First-principles data

Q: What does ωB97M-V//r²SCAN+rVV10 with a CCSD(T) cluster correction give for the etch step (*CH2)2(*O)SiF + HCl(g) → (*CH2)(*O)SiClF + *CH3 (HCl breaking the Si-C back bond; CH2 in place of two of the site's O neighbours) on hydroxylated α-cristobalite SiO₂(101) surface with a single-silanol density of 4.9 OH/nm² (1.63 nm² cell) (remark: r2SCAN+rVV10 missed its lab check on barriers)?
A: The reaction barrier with respect to the adsorbed reactant is 2.23 eV, the transition-state energy relative to the separated reactants is 1.78 eV and the reverse reaction barrier is 1.76 eV.